Compound; Symmetry; Case; Method; Result
B2 NiAl; Pm-3m; -; LAK; "mean density of states in a window of roughly ±0.2 eV centred on EF 0.435 states/eV per atom; ⟨vF⟩ 7.003 10⁵ m/s; relative energy E_rel vs. the CuPt-type polymorph -251.3 meV/atom"
CS14; R-3m; P = 1.5 GPa; r2SCAN+D4; electron band mass 0.52 m_0